First-principles data

r²SCAN+rVV10 with HSE06 band edges run on TmMg(110) on top of Lu2O3(110) (remark: this method failed a lab check: a barrier's change between two metals on one substrate; 4f levels left out) finished: electron barrier = 0.99 eV, hole barrier = 4.73 eV
r²SCAN run on TaNi2 on InP(110) finished: interface energy = 0.87 J/m²
a dielectric-dependent hybrid with spin–orbit coupling run on junction between β-Ga2O3 and β-AlGaO3 on a (−201) β-AlIn0.25Ga0.75O3 substrate (remark: this method failed a lab check: barrier for holes) finished: hole barrier from the first layer into the second = 0.164 eV
r²SCAN+rVV10 with HSE06 band edges run on LuPd(111) on top of CaTiSiO5(100) (remark: this method failed a lab check: a barrier's change between two metals on one substrate) finished: electron barrier = 0.34 eV, hole barrier = 4.40 eV